We ran r2SCAN on AlSi$_3$N$_5$ [P2$_1$] and found that its density is 3.15 g/cm³ and its cohesive energy is 5.89 eV/atom.
When Cs$_5$Ag$_5$ZnAs$_4$ [P2$_1$/m] is calculated with r2SCAN+rVV10, the volume is 34.4 Å³/atom.
We ran r2SCAN+rVV10 on Cs$_8$MoAs$_{14}$S$_4$ [C2] and found that its calculated band gap is 0.25 eV.
We ran r2SCAN+rVV10 on SnGeSiS$_6$ [Fdd2] and found that its formation energy is -0.52 eV/atom.
When Ni$_2$PtF$_6$ [P4$_2$/mnm] is calculated with r2SCAN+U, the bulk modulus is 112 GPa.
When WCoPt$_2$ [I4/mmm] is calculated with revTPSS, the density is 18.95 g/cm³ and the states at Fermi level is 1.17 per eV per atom.
When Ca2Sn [P-62m] is calculated with r2SCAN, the shear modulus is 25 GPa and the Young's modulus is 60 GPa.
We ran r2SCAN on GdCu$_3$O$_3$ [Pnna] and found that its formation energy is -1.63 eV/atom.
We ran r2SCANh on Sr$_3$Sm$_4$O$_9$ [R3] (remark: 4f levels left out) and found that its calculated band gap is 4.78 eV.
We ran AFQMC on cohesion (against r2SCAN) on ZnScGaZrN$_4$ [R3m] and found that its correction by AFQMC to the cohesive energy is 0.06 eV per atom.
We ran r2SCAN on Ta2MoC2 [P4/nmm] and found that its density is 13.18 g/cm³, its energy above competing phases is -8 meV/atom, its cohesive energy is 7.92 eV/atom and its states at Fermi level is 0.36 per eV per atom.
We ran r2SCAN on Ba$_2$PdMoTe$_4$ [P1] and found that its density is 6.12 g/cm³, its energy above competing phases is 73 meV/atom, its cohesive energy is 4.02 eV/atom and its states at Fermi level is 0.18 per eV per atom.